BiSbSe₃ [#10] | HSE06+D3(BJ) (remark: doubtful: it includes the strain energy of another functional's geometry) | Bi₂Se₃–Sb₂Se₃ mixing energy (R3̄m endmembers as reference): 1.039 meV per atom